Computed values

DFT (PBEsol) gives interstitial hafnium in Al$_{3}$Hf (space group #139) (Al3Ti-type structure) (remark: the same calculation in r2SCAN missed its lab check on diffusion in compounds; its lowest form is Hf on Al's site plus Al interstitial; a lower path may exist) a saddle-point energy relative to the unreconstructed defect, along c of 1.05 eV.